cubic Ga₅MgO₈ (space group F-43m, No. 216), (111) surface by DFT (r2SCAN) → r2SCAN E_ads(H₂, molecular) -0.15 eV
triclinic Co₂Ga₄GeZn (space group P-1, No. 2), (111) surface by DFT (r2SCAN) → r2SCAN E_ads(H₂, molecular) -0.55 eV
Gd6WO12 (space group R-3), (0001) surface by DFT (r2SCAN) → r2SCAN E_ads(H₂, molecular) -0.10 eV
monoclinic CsO₈V₄ (space group Cm, No. 8), (010) surface by DFT (r2SCAN) → r2SCAN E_ads(H₂, molecular) -0.16 eV
SrLa5ZnW2O13Cl5 (space group P-1), (100) surface by DFT (r2SCAN) → r2SCAN E_ads(H₂, molecular) -0.12 eV
monoclinic NbO₄Ru (space group P2₁/c, No. 14), (10-3) surface by DFT (r2SCAN) → r2SCAN E_ads(H₂, molecular) -0.58 eV
orthorhombic Ir₃O₉Sr₂ (space group Cmcm, No. 63), (010) surface by DFT (r2SCAN) → r2SCAN E_ads(H₂, molecular) -0.17 eV
cubic PdRu₈Sb₈Zn₇ (space group Fm-3m, No. 225), (111) surface by DFT (r2SCAN) → r2SCAN E_ads(H₂, molecular) -0.16 eV
monoclinic MgNbO₆Ta (space group Cm, No. 8), (010) surface by DFT (r2SCAN) → r2SCAN E_ads(H₂, molecular) -0.23 eV
monoclinic AlMoO₆Ta (space group P2₁/c, No. 14), (010) surface by DFT (r2SCAN) → r2SCAN E_ads(H₂, molecular) -0.14 eV
triclinic FeGa₃N₃O₉Zn₈ (space group P1, No. 1), (010) surface by DFT (r2SCAN) → r2SCAN E_ads(H₂, molecular) -0.15 eV
tetragonal AsNiOSm (space group P4/nmm, No. 129), (110) surface by DFT (r2SCAN) → r2SCAN E_ads(H₂, molecular) -0.16 eV